First-principles data

transition-state theory on rev-vdW-DF2//r2SCAN+rVV10 run on OH-terminated amorphous HfO2 (6.7 OH nm⁻²), reaction O-H* + HfCpCl3 → O-HfCl3* + CpH (HfCpCl3 = trichloro(cyclopentadienyl)hafnium) at a full inhibitor layer of acetic acid (bound by AcOH + OH* → C2H3O2* + H2O; 6.7 per nm²), less one molecule per cell,, 1.19 nm² periodic slab, gas held at 10 Pa (remark: not checked against measurements; a lower path may exist; a surface atom is drawn up, over an unknown barrier; an unconfirmed saddle; one patch of a glass that a learned potential made; the top may be a constrained point on the way into the layer; with estimated vibrations) finished: log10(r_net / s⁻¹) per site at 150 °C, competing reactions neglected = -11.3, log10(r_net / s⁻¹) per site at 250 °C, competing reactions neglected = -9.5, log10(r_net / s⁻¹) per site at 350 °C, competing reactions neglected = -8.3
transition-state theory on r2SCAN+rVV10 run on bare Ru(0001) slab, reaction CoCp2 → C10H9Co* + H* (by C-H scission; CoCp2 = bis(cyclopentadienyl)cobalt) at a full inhibitor layer of acetylacetone (enol) (bound by Hacac → C5H7O2* + ½ H2; 2.5 per nm²), less one molecule per cell,, 1.57 nm² periodic slab, gas held at 10 Pa (remark: not checked against measurements; assumes that the H is carried off; with estimated vibrations) finished: log10(r_net / s⁻¹) per site at 150 °C, competing reactions neglected = 4.3, log10(r_net / s⁻¹) per site at 250 °C, competing reactions neglected = 4.2, log10(r_net / s⁻¹) per site at 350 °C, competing reactions neglected = 4.2
transition-state theory on r2SCAN+rVV10 run on OH-terminated amorphous SiO2 (4.1 OH nm⁻²), reaction O-H* + SiHCl3 → O-SiHCl2* + HCl, 1.45 nm² periodic slab, gas held at 10 Pa (remark: this method missed its lab check on sticking probabilities; a lower path may exist; one patch of a glass that a learned potential made; the adsorbed and transition states count from slightly different forms of the surface; the reference surface relaxed to a lower form; the slab has a lower form) finished: log10(r_net / s⁻¹) per site at 150 °C, competing reactions neglected = -4.1
transition-state theory on r2SCAN+rVV10 run on TiN(100) (clean surface), reaction Ru(cymene)(chd) → Ru(chd)* + cymene* (Ru(cymene)(chd) = (1,3-cyclohexadiene)(p-cymene)ruthenium) at a full inhibitor layer of butanethiol (bound by BuSH → C4H9S* + ½ H2; 5.6 per nm²), less one molecule per cell,, 1.78 nm² periodic slab, gas held at 10 Pa (remark: not checked against measurements; a surface atom is drawn up, over an unknown barrier; from a constrained structure, not a true saddle; its electronic state is in doubt; the final products' energy is unknown; the reference layer relaxed to a lower form; with estimated vibrations) finished: log10(r_net / s⁻¹) per site at 150 °C, competing reactions neglected = -73.8, log10(r_net / s⁻¹) per site at 250 °C, competing reactions neglected = -60.1, log10(r_net / s⁻¹) per site at 350 °C, competing reactions neglected = -50.9
transition-state theory on optB88-vdW//r2SCAN+rVV10 run on bare W(110) slab, reaction [C6H5N]H* + SiH(NMe2)3 → [C6H5N]SiH(NMe2)2* + HNMe2 (SiH(NMe2)3 = tris(dimethylamino)silane) at a full inhibitor layer of aniline (bound by aniline → C6H6N* + ½ H2; 2.7 per nm²), 1.48 nm² periodic slab, gas held at 10 Pa (remark: not checked against measurements; with estimated vibrations) finished: log10(r_net / s⁻¹) per site at 150 °C, competing reactions neglected = -17.3, log10(r_net / s⁻¹) per site at 250 °C, competing reactions neglected = -14.8, log10(r_net / s⁻¹) per site at 350 °C, competing reactions neglected = -13.0
transition-state theory on optB88-vdW//r2SCAN+rVV10 run on bare Cu(111) slab, reaction HfCl4 → HfCl3* + Cl* at a full inhibitor layer of benzoic acid (bound by PhCOOH → C7H5O2* + ½ H2; 5.4 per nm²), 1.48 nm² periodic slab, gas held at 10 Pa (remark: not checked against measurements; an inhibitor lifts off the surface, over an unknown barrier; from a constrained structure, not a true saddle; includes a rearrangement of the surface; the inhibitors move aside, over an unknown barrier; the top may be a constrained point on the way into the layer; with estimated vibrations) finished: log10(r_net / s⁻¹) per site at 150 °C, competing reactions neglected = -18.0, log10(r_net / s⁻¹) per site at 250 °C, competing reactions neglected = -14.3, log10(r_net / s⁻¹) per site at 350 °C, competing reactions neglected = -12.1